When monoclinic Pd$_2$Ni$_2$TiHf$_2$As$_4$ (Pm) is calculated with DFT-r2SCAN, the average volume per atom is 17 Å³/atom.